Simulation summary

When interstitial Ti in YAG (Y3Al5O12) in Ia-3d is calculated with DFT-HSE06 (remark: a lower state may be missing; this method missed its lab check on levels), the zero phonon line (electron capture at charge +4) is 3.66 eV, the relaxation energy (electron capture at charge +4) is 1.51 eV, the mean phonon energy (electron capture at charge +4) is 67 meV, the classical barrier to nonradiative capture (electron capture at charge +4) is 0.76 eV, the emission peak if radiative (electron capture at charge +4) is 2.14 eV and the emission width at 300 K (electron capture at charge +4) is 0.81 eV.
When gaseous InMeCl2⁻ (doublet, anion of: dichloro(methyl)indium) is calculated with ωB97X-D3(BJ), the In-C distance is 2.200 Å, the In-Cl distance (center to ligand) is 2.469 Å, the C-In-Cl angle is 105 degrees and the Cl-In-Cl angle is 105 degrees.
We ran DFT-HSE06 on a Mn$_\text{Si}$ center in 3C-SiC (global-minimum configuration found for each charge state) (remark: not checked against measurements) and found that its relaxation volume (charge +1, Fermi level at the valence band top) is 1.2 Å³, its relaxation volume (charge +1, Fermi level at the conduction band bottom) is 0.8 Å³, its slope of the formation energy with tensile biaxial strain in the (001) plane (charge +1, Fermi level at the valence band top) is -23 meV/% and its slope of the formation energy with tensile strain under uniaxial stress along [110] (charge +1, Fermi level at the valence band top) is -12 meV/%.
We ran DFT-HSE06 on an O vacancy (charge +1; the missing O was bonded to 3 Ga; nearest metals Ga at 1.6 Å, Ga at 1.8 Å, Ga at 2.4 Å, Ga at 3.6 Å and Ga at 3.7 Å) in amorphous In-Ga-Zn oxide (In:Ga:Zn = 1:4:1) (remark: not checked against measurements; a learned potential made the glass) and found that its energy relative to the mean of the two neighbouring charge states (positive if this form is never stable) is 0.88 eV.
When Al-doped rutile TiO$_{2}$ with 1 Al replacing Ti and 1 interstitial H per 16 formula units (stress-free P1 structure, lowest-energy arrangement identified) is calculated with DD-PBE0 on r²SCAN+rVV10 geometries (remark: not checked against measurements; the rutile cell can't hold a distortion that may lower it), the computed band gap is 3.2 eV.
When the gas-phase reaction AsH2Et → AsH2 + Et is calculated with a collision-limit estimate on r²SCAN-D4//PBE0-D3(BJ) (remark: not checked against measurements), the log10 of an upper bound on the high-pressure rate constant in s⁻¹ (200 °C) is -6.3, the log10 of an upper bound on the high-pressure rate constant in s⁻¹ (300 °C) is -1.9 and the log10 of an upper bound on the high-pressure rate constant in s⁻¹ (400 °C) is 1.2.
When the surface reaction SiH$_{2}$(CH$_{3}$)$_{2}$_ads → SiH(CH$_{3}$)$_{2}$_ads + H_ads on single-crystal Ir(111) is calculated with rev-vdW-DF2 (remark: this method missed its lab check; it probably has a faster way to split; no saddle, as the path falls straight to the products; a reactant or product has no intact minimum), the energy of the proposed path's top relative to the gas-phase reactant is -0.34 eV.
When the gas-phase dissociative ionization e⁻ + Sn(tBu)(NMe2)2 → Sn(NMe2)2⁺ + tBu + 2 e⁻ is calculated with B2GP-PLYP-D3(BJ)//ωB97X-D3(BJ) (remark: not checked against measurements), the thermochemical threshold energy at 0 K is 7.60 eV.
We ran DFT-r2SCAN on 4H-SiC (space group P6₃mc) in which Ga replaces 2.78% of the Si atoms (1.3×10²¹ cm⁻³) (neutral dopant in a periodic supercell, hexagonal site with 4 C neighbors, undoped r2SCAN lattice parameters, 3m site symmetry, without SOC) (remark: the same calculation in HSE06 missed its lab check; another form is close in energy, and other methods may prefer it; the mass is rough, as the band is strongly mixed) and found that its optical effective mass of the holes is 1.15 m_e and its unscreened plasma energy is 1.27 eV.
When a single Ge-for-Rh substitution in the uppermost atomic plane of Rh(100) is calculated with rev-vdW-DF2 (remark: this method missed its lab check on pure metals), the substitution energy (Ge taken from solid Ge, Rh returned to solid Rh) is -1.71 eV and the segregation energy (from the like site 3.7 Å deep, negative if this site is favored) is -1.14 eV.
We ran r²SCAN+rVV10 on FE HfO$_{2}$ (orthorhombic, Pca21, (001) orientation) contacted on both sides by TaN(001) electrodes shorted together (film thickness 8 cation planes, misfit strain taken up by rock-salt TaN, sharp interfaces, no domain walls, P measured from cubic fluorite) (remark: not checked against measurements; the electrode is strained by up to 6.4%; an electrode reconstructed) and found that its out-of-plane polarization in the film's middle as a share of the bulk's is 87 %.
We ran DD-PBE0 on N on O's site in amorphous In-Zn oxide (In:Zn = 5:1) (at an O site originally bonded to Zn at 1.93 Å, In at 2.10 Å, In at 2.14 Å) (remark: a learned potential made the glass; not checked against measurements, and a related check on crystals missed; one site in one model) and found that its transition level below conduction band (+1/-1) is 0.11 eV and its transition level above valence band (+1/-1) is 2.43 eV.
When the initial uptake of tricarbonyl(trimethylenemethane)ruthenium with no inhibitor on bare Ru(0001) versus β-Si3N4(0001) with 6.0 OH and 6.0 NH per nm² (precursor at 10 Pa) is calculated with transition-state theory on optB88-vdW//r²SCAN+rVV10 (no better than guessing on published processes) (remark: r2SCAN+rVV10 missed its lab check on sticking probabilities; first steps on ideal surfaces, not a film's selectivity; the limits are for a further step that takes 1 s or no time; the slab has a lower form; this approach missed its lab check on selectivity; uptake on Ru(0001) may be too high; uptake on hydroxylated Si3N4 may be too low), the lower limit of log10 of the uptake rate on Ru(0001) over that on hydroxylated Si3N4 (250 °C) is 11.2, the lower limit of log10 of the uptake rate on Ru(0001) over that on hydroxylated Si3N4 (350 °C) is 10.2, the upper limit of log10 of the uptake rate on Ru(0001) over that on hydroxylated Si3N4 (250 °C) is 12.5 and the upper limit of log10 of the uptake rate on Ru(0001) over that on hydroxylated Si3N4 (350 °C) is 12.3.
When the reaction O-H* + MoOF4 → O-MoOF3* + HF at a full inhibitor layer of bis(dimethylamino)dimethylsilane (bound by SiMe2(NMe2)2 + H* → SiC4H12N* + C2H7N; 2.1 per nm²), less one molecule per cell, on amorphous SiO2 with 4.1 OH per nm² (1.45 nm² cell, gas at 10 Pa) is calculated with transition-state theory on r²SCAN+rVV10 (remark: not checked against measurements; one patch of a glass that a learned potential made; the reference layer relaxed to a lower form; the slab has a lower form; with estimated vibrations), the log10 of the reverse rate constant in s⁻¹ (400 °C) is 11.0, the Arrhenius activation energy of desorption of the gaseous product (400 °C) is 0.53 eV, the log10 of the prefactor of desorption of the gaseous product in s⁻¹ (400 °C) is 15.1, the log10 of the rate constant of desorption of the gaseous product in s⁻¹ (400 °C) is 11.2 and the log10 of the reaction probability per collision (400 °C) is -4.3.
We ran harmonic transition-state theory on RPBE//rev-vdW-DF2 on dissociation of adsorbed SiH$_{3}$CH$_{3}$ into SiH$_{2}$CH$_{3}$* and H* on Si-terminated CoSi$_{2}$(111) (remark: the reactant is unbound in this method, so this means little) and found that its log10 of the forward rate constant in s⁻¹ (200 °C) is 6.5, its log10 of the forward rate constant in s⁻¹ (300 °C) is 7.4 and its log10 of the forward rate constant in s⁻¹ (400 °C) is 8.1.
We ran HSE06 on r²SCAN geometries on an O atom (bonded to 2 In and 1 Ga; 3.65 Å from the defect) at an O vacancy (charge +2; the missing O was bonded to 3 In; nearest metals In at 1.7 Å, In at 2.3 Å, In at 2.4 Å, In at 3.1 Å and In at 3.3 Å) in amorphous In-Ga-Zn oxide (In:Ga:Zn = 10:1:1) (remark: such values missed their lab check; a learned potential made the glass; includes a lasting rearrangement of the glass; the sign means little, as η is near 1) and found that its quadrupole coupling C_Q of ¹⁷O is 5.20 MHz.